- reaction Ru(CH2CHCHCH2)(PhEt)* → Ru(PhEt)* + CH2CHCHCH2* on Ru(0001) precovered with 7.5 NH per nm², 1.59 nm² cell, PhEt: ethylbenzene: optB88-vdW//rev-vdW-DF2 (remark: the same calculation in rev-vdW-DF2 missed its lab check on clean surfaces' barriers; a lower path may have been missed; only an estimate, as no saddle converged) Ea from the adsorbed reactant 1.34 eV, transition-state energy referenced to the vapor-phase reactant 0.31 eV
- SiI₃* → SiI₂* + I* on Mo(321): RPBE//rev-vdW-DF2 (remark: a reactant or product has no intact minimum; further bonds break past the saddle) Ea from the adsorbed reactant 0.04 eV